Computed values

SiO2 in P6222 by rigid-ion Morse (force field) → relative total energy (P41212 phase taken as zero) -46.20 meV/atom
TeSe2 in P-3m1 by RPA@r²SCAN → relative total energy (P41212 phase taken as zero) -79.05 meV/atom